First-principles data

Fe8Rh3Pd (space group P4/mmm) by DFT-r2SCAN -> theoretical density 9.21 g/cc, formation energy ΔEcp relative to the most competing phases 24 meV per atom, cohesive energy (E_coh) 4.96 eV atom⁻¹, DOS at EF 0.60 per eV per atom